amorphous HfO2 on amorphous SiO2, O atom (bonded to 3 Hf at 2.05 to 2.37 Å; 5.3 Å from the defect's centre; 2.5 Å into the amorphous HfO2 from the interface) at interstitial H (charge -1; 1.8 Å into the amorphous SiO2 from the interface) in a stack
functional: HSE06 ΔSCF
remark: atoms' shifts narrowly missed their lab check; one small model of the interface
O 1s core-level shift relative to the same atom in the defect-free structure: -0.14 eV

Ge(001)–HfO2 interface, O atom (bonded to 3 Hf at 2.05 to 2.20 Å; 3.4 Å from the defect's centre; 1.9 Å into the amorphous HfO2 from the interface) at a Ge dangling bond (backed by three Ge) (charge -1; 0.2 Å into the Ge from the interface) in a stack
functional: PBEsol ΔSCF on HSE06 geometries
remark: atoms' shifts narrowly missed their lab check; one small model of the interface; includes a wider rearrangement of the stack
O 1s core-level shift relative to the same atom in the defect-free structure: 0.18 eV
ΔEB^initial(O 1s) vs. the same atom without the defect: 0.20 eV
O 1s ΔBE, final-state part (with defect minus without, same atom): -0.02 eV

amorphous SiO2 capacitor with TiN(001) electrodes and 1.7 excess O atoms per nm², O atom (bonded to 2 Si at 1.64 to 1.76 Å and 1 Ti at 2.17 Å; 3.0 Å from the defect's centre; 2.1 Å into the amorphous SiO2 from the electrode's outer plane) at H on O's site (2.0 Å into the amorphous SiO2 from the electrode's outer plane) in a stack
functional: r2SCAN ΔSCF
remark: atoms' shifts narrowly missed their lab check; one small model of the interface; the shift's zero is unsure by a few tenths of an eV
ΔBE(O 1s) vs. the defect-free a-SiO2 average at 3–5.5 Å from the metal: -0.01 eV

bare Pd(111), O atom (in CO; bonded to C) of the adsorbed product of the step CoCp(CO)2 → Co(C5H5)(CO)* + CO*, coverage 0.95 per nm²
functional: r2SCAN ΔSCF on r2SCAN+rVV10 geometries
remark: not checked against measurements; may be in another magnetic state; the product may have lower forms
ΔEB(O 1s) + Φ(adsorbate-free surface), relative to gaseous (C5H5)Co(CO)2, O bonded to C: -2.99 eV
initial-state part of the O 1s shift (relative to O bonded to C in gaseous CoCp(CO)2, after adding the adsorbate-free surface's work function): 0.03 eV
final-state (screening) part of the O 1s shift (relative to O bonded to C in gaseous CoCp(CO)2, after adding the adsorbate-free surface's work function): -3.02 eV

a-GaZnO (Ga:Zn = 2:1), O atom (of a hydroxyl; neighbours Ga at 1.89 Å (which has 5 O); H at 0.963 Å; 0.96 Å from the defect) at interstitial H (charge -1; as a hydroxyl; nearest metals Ga at 2.4 Å, Zn at 2.7 Å, Ga at 2.8 Å, Ga at 3.0 Å and Ga at 3.0 Å)
functional: HSE06 ΔSCF on r2SCAN geometries
remark: a learned potential made the glass; metals trap two of the electrons; without the cell's charged background, about 0.2 eV higher per unit of positive charge
EB(O 1s) − ⟨EB(O 1s, defect-free film)⟩: 0.19 eV

amorphous HfO2 film on amorphous InGaZn4O7, O atom (bonded to 1 Al at 1.82 Å, 1 Ga at 1.89 Å and 1 In at 2.08 Å; bonded to the added Al; 3.3 Å into the amorphous InGaZn4O7 from the interface) at Al on Zn's site with added H (charge +2; 3.6 Å into the amorphous InGaZn4O7 from the interface) in a stack
functional: HSE06 ΔSCF
remark: atoms' shifts narrowly missed their lab check; one small model of the interface
O 1s core-level shift relative to the same atom in the defect-free structure: 1.31 eV

rutile (titanium dioxide), (Ga_Ti–H_i) defect complex, charge 0, atom: O with 1 H at 0.98 Å, 1 Ga at 2.03 Å and 2 Ti at 2.13 to 2.14 Å, 1.0 Å from the defect
functional: r2SCAN ΔSCF
remark: such values missed their lab check
O 1s core-level shift relative to the perfect crystal: 1.77 eV
initial-state O 1s binding-energy shift with respect to the pristine crystal: 0.77 eV
ΔEB(O 1s) due to final-state effects (vs. the pristine host): 1.00 eV

amorphous Ga2O3, O atom (neighbours Ga at 1.81 Å (which has 4 O), Ga at 1.84 Å (4 O), Ga at 1.95 Å (4 O)), defect-free, quenched sample 7
functional: LAK ΔSCF on r2SCAN geometries
remark: not checked against measurements; a learned potential made the glass
EB(O 1s) − ⟨EB(O 1s, defect-free film)⟩: 0.70 eV

low-density amorphous InGaZnO4 (4.75 g/cm³), O atom (of a hydroxyl; neighbours Zn at 1.98 Å (which has 4 O), Zn at 2.10 Å (3 O), In at 2.54 Å (6 O); H at 0.966 Å; 0.97 Å from the defect) at interstitial H (charge -1; as a hydroxyl; nearest metals Zn at 2.6 Å, Zn at 2.7 Å, In at 3.0 Å, Ga at 3.5 Å and In at 3.8 Å)
functional: HSE06 ΔSCF on r2SCAN geometries
remark: a learned potential made the glass; the structure isn't a minimum in HSE06; metals trap two of the electrons, and in HSE06 such forms are almost never as stable as charge +1; includes a lasting rearrangement of the glass; without the cell's charged background, about 0.2 eV higher per unit of positive charge
EB(O 1s) − ⟨EB(O 1s, defect-free film)⟩: 1.37 eV

monoclinic ZrO2 [P21/c], F on O's site next to Mg on Zr's site, charge -1, on the O site with 3 Zr at 2.05 to 2.16 Å, atom: O with 2 Zr at 1.98 to 2.10 Å and 1 Mg at 2.02 Å, 2.0 Å from the defect
functional: PBEsol ΔSCF on r2SCAN geometries
remark: such values missed their lab check
O 1s binding energy shift with respect to the corresponding site in the pristine bulk: -0.58 eV
O 1s BE shift referenced to the mean over O sites in the pristine host: -0.80 eV

cubic Y2O3 [Ia-3], Ca on Y's site next to Zr on Y's site, charge 0, on the Y site with 6 O at 2.28 Å and the Y site with 6 O at 2.25 to 2.33 Å, atom: O with 1 Zr at 2.06 Å, 2 Y at 2.28 to 2.37 Å and 1 Ca at 2.46 Å, 2.1 Å from the defect
functional: PBEsol ΔSCF on r2SCAN geometries
remark: such values missed their lab check
O 1s core-level shift relative to the perfect crystal: 0.14 eV

amorphous In-Ga-Zn oxide (In:Ga:Zn = 2:1:3), O atom (neighbours Zn at 1.90 Å (which has 4 O), Zn at 1.97 Å (4 O), Zn at 1.99 Å (4 O), In at 2.17 Å (5 O); 2.78 Å from the defect) at an O vacancy holding one H (charge -1; as H on metal; the missing O was bonded to 1 In, 1 Ga and 1 Zn; nearest metals Zn at 1.7 Å, Ga at 1.7 Å, In at 2.3 Å, In at 2.8 Å and Zn at 3.2 Å)
functional: r2SCAN ΔSCF
remark: not checked against measurements; a learned potential made the glass; it may ionize in a larger cell; metals trap two of the electrons, and in HSE06 such forms are almost never as stable as charge +1; without the cell's charged background, about 0.2 eV higher per unit of positive charge
EB(O 1s) − ⟨EB(O 1s, defect-free film)⟩: -0.44 eV

a-InGaZnO (In:Ga:Zn = 3:2:1), O atom (neighbours Ga at 1.88 Å (which has 4 O), In at 2.13 Å (6 O), In at 2.26 Å (6 O)), defect-free, quenched sample 5
functional: r2SCAN ΔSCF
remark: not checked against measurements; a learned potential made the glass
EB(O 1s) − ⟨EB(O 1s, defect-free film)⟩: -0.15 eV

HfO2 (amorphous) on WS2 (monolayer), O atom (bonded to 3 Hf at 2.11 to 2.18 Å; 2.3 Å from the defect's centre; 6.3 Å into the amorphous HfO2 from the other interface) at an O vacancy (charge +2; 6.2 Å into the amorphous HfO2 from the interface) in a stack
functional: PBEsol ΔSCF on HSE06+D3(BJ) geometries
remark: atoms' shifts narrowly missed their lab check; one small model of the interface; includes a wider rearrangement of the stack
O 1s core-level shift with respect to the mean binding energy in the interior of a-HfO2 without the defect: -0.12 eV
initial-state contribution to the O 1s core-level shift relative to the mean line position inside defect-free amorphous HfO2: 0.00 eV
screening contribution to the O 1s binding-energy shift with respect to the average inside the a-HfO2 without the defect: -0.12 eV

uncovered (111) face of copper, O atom (bonded to P, and to Cu of the surface) of intact adsorbed POCl3, coverage 1.14 per nm²
functional: r2SCAN ΔSCF on r2SCAN+rVV10 geometries
remark: not checked against measurements; at best metastable, as a reacted form is lower
O 1s binding energy shift relative to O bonded to P in gas-phase POCl3 (work function of the adsorbate-free surface added): -1.07 eV
O 1s BE shift, initial-state part (adsorbate-free surface WF added, reference: O bonded to P in gas-phase POCl3): 1.55 eV
O 1s BE shift due to final-state effects, referenced to O bound to P in POCl3 vapor (WF of the adsorbate-free surface added to the BE): -2.62 eV

a-InZnO (In:Zn = 2:1), O atom (of a hydroxyl; neighbours Zn at 2.12 Å (which has 4 O), In at 2.17 Å (6 O), In at 2.30 Å (6 O); H at 0.979 Å; 0.98 Å from the defect) at interstitial H (charge -1; as a hydroxyl; nearest metals Zn at 2.5 Å, In at 2.5 Å, Zn at 2.5 Å, In at 2.9 Å and Zn at 3.1 Å)
functional: LAK ΔSCF on r2SCAN geometries
remark: a learned potential made the glass; it may ionize in a larger cell; metals trap two of the electrons, and in HSE06 such forms are almost never as stable as charge +1; without the cell's charged background, about 0.2 eV higher per unit of positive charge
EB(O 1s) − ⟨EB(O 1s, defect-free film)⟩: 1.47 eV